Calculated properties

Crystal, Symmetry, System, Functional, Remark, Net moment [μB per atom]
α-TeVO₄, -, -, SCAN, -, 0.2
cobalt platinum bromide CoPtBr₆, #12, spins alternating (001) planes, TASK, -, 0.0
EuZnSbF, #129, +1.5% shear strain between [001] and [100], DFT-PBEsol, -, 1.7
C14H16Cu2N8S4, P-1, at 0.5 GPa, HSE06+D3(BJ), -, 0.0
BaSrFe2O6, P4/mmm, +6.75% shear strain between [001] and [100], DFT-PBEsol, -, 0.7
lithium uranium oxide Li₃UO₄, #139, -, mBEEF, -, 0.1
MnFe2, Fmmm, +1.6% biaxial strain in the (001) plane, LDA (VWN), -, 1.6
Ta-Mn-Ir compound TaMnIr₂, #47, -0.75% biaxial strain in the (001) plane, DFT-r2SCAN, not the ground state, 0.1
Sr₂CuSeO₆, #87, on the lattice of Sr2CuTeO6, DFT (LDA), "doubtful: the run may have ended in a false, metastable or unconverged electronic or spin state", 0.0
USbBi, P4/nmm, +2.4% biaxial strain in the (001) plane, SCAN+rVV10, -, 0.0
plutonium bromide PuBr₃, -, 2D sheet, PBEsol+U, -, 1.3
monoclinic wolframite-type CuWO₄, -, -, LDA+U, not the ground state, 0.2